{"compound": "RhIrCu intermetallic", "space_group": "#186", "method": "r2SCAN", "ε′(633 nm)": -18, "dielectric loss factor ε″ at 633 nm wavelength": 24}
{"compound": "manganese ruthenium gallium germanide Mn6Ru6Ga3Ge", "space_group": "#166", "method": "r2SCAN", "EFG Vzz (Ge) [×10²¹ V/m²]": 0.65, "electric field gradient asymmetry η at the germanium nucleus": 0.00, "magnitude of CQ(Ge) [MHz]": 3.09, "highest nuclear quadrupole resonance frequency of germanium [MHz]": 0.515}
{"compound": "Mg5NiAu4 intermetallic", "space_group": "#123", "method": "r2SCAN", "interband part of Im ε(ω) at a photon energy of 0.5 eV": 67, "interband part of Im ε(ω) at a photon energy of 0.75 eV": 43, "interband part of Im ε(ω) at a photon energy of 1 eV": 31, "interband part of Im ε(ω) at a photon energy of 1.25 eV": 26, "interband part of Im ε(ω) at a photon energy of 1.5 eV": 27, "interband part of Im ε(ω) at a photon energy of 2 eV": 15}
{"compound": "WCsAsO6", "space_group": "#46", "method": "r2SCAN", "energy above hull (E_hull) [meV atom⁻¹]": 10, "E_coh [eV per atom]": 5.15, "mass per unit volume [g/cm3]": 6.59, "formation energy per atom including spin-orbit coupling [eV per atom]": -1.968}